SbInO3 (space group Cm) was studied in OFR2, where its calculated smallest direct gap equals 3.529 eV.
Within BEEF-vdW, tetragonal Al1 Ti5 Zn2 (space group #139) is found to have a calculated band gap of 0.00 eV.